Computed values

Ni3Cu3S8 (R-3m), neutral missing Ni atom (v_{Ni}), 28-atom simulation cell / r2SCAN+rVV10 / DOS near E_F (about ±0.4 eV) 0.637 states/eV per atom
1T-tantalum disulfide (P-3m1), Zr dopant on a Ta site (Zr_{Ta}), doped with 11.1% zirconium / r2SCAN+D3(BJ) / DOS near E_F (about ±0.4 eV) 0.438 states/eV per atom
SrCaPdGa (C2) / DFT-r2SCAN / DOS near E_F (about ±0.4 eV) 0.585 states/eV per atom
Sr2PdPt3Sb4 (P-4m2) / DFT-r2SCAN / DOS near E_F (about ±0.4 eV) 0.456 states/eV per atom
Ru3IrCu2Al6 (P4/mmm) / DFT-PBEsol / DOS near E_F (about ±0.4 eV) 0.480 states/eV per atom
RhPtAl2 (P4/mmm) / SOGGA / DOS near E_F (about ±0.4 eV) 0.293 states/eV per atom / arithmetic mean of the Voigt and Reuss shear moduli 99.54 GPa / E_Hill 258.8 GPa / VRH Poisson's ratio 0.300 / longitudinal acoustic velocity (polycrystalline average) 5.696 km s⁻¹ / v_t (polycrystal) 3.046 km s⁻¹
HfTaSn2S8 (C2/m), Al substituting for Sn, 1 in 4 / HSE06+D3(BJ) / DOS near E_F (about ±0.4 eV) 0.197 states/eV per atom
Ta2V3Mo (R-3m), neutral N in an interstitial position (N_{i}), 24-atom simulation cell / DFT-r2SCAN / DOS near E_F (about ±0.4 eV) 0.541 states/eV per atom
Sn3Si4C3 (Cm) / vdW-DF-cx / DOS near E_F (about ±0.4 eV) 0.193 states/eV per atom
BaPtIn5 (P4/mmm), neutral antisite Pt on the In sublattice (Pt_{In}) (3-fold site), 28-atom simulation cell / DFT (LDA) / DOS near E_F (about ±0.4 eV) 0.419 states/eV per atom
CrPt5 (Amm2) / DFT-PBEsol / DOS near E_F (about ±0.4 eV) 1.335 states/eV per atom / maximum local spin moment 2.425 μB
ordered LaIr2As0.5P1.5 (P-4m2) / DFT-PBEsol / DOS near E_F (about ±0.4 eV) 0.456 states/eV per atom
BaZnSn (P63/mmc), Ga substituting for Zn, 1 in 8 / DFT-PBEsol / DOS near E_F (about ±0.4 eV) 0.434 states/eV per atom
CsUAuTe3 (Cmcm) / PBEsol+SOC / DOS near E_F (about ±0.4 eV) 0.912 states/eV per atom / maximum local spin moment 1.735 μB / highest atom-resolved orbital moment m_L in absolute value 2.566 μB
Pu2Ni2Sn (P4/mbm), Co dopant on a Ni site (Co_{Ni}), doped with 25% cobalt / DFT-PBEsol (remark: not the ground state; doubtful) / DOS near E_F (about ±0.4 eV) 2.604 states/eV per atom / spin polarization P close to the Fermi level 78.34 % / total magnetization of the cell 19.57 μB / maximum local spin moment 4.617 μB
Pt5TlAs (P4/mmm), neutral missing Tl atom (v_{Tl}), 28-atom simulation cell / DFT-r2SCAN / DOS near E_F (about ±0.4 eV) 0.469 states/eV per atom